Simulation summary

HSE gives the (101) Tl2MnCl2Br4 surface [I4/mmm] (11.4 Å film) a largest on-site spin moment of 3.394 Bohr magnetons.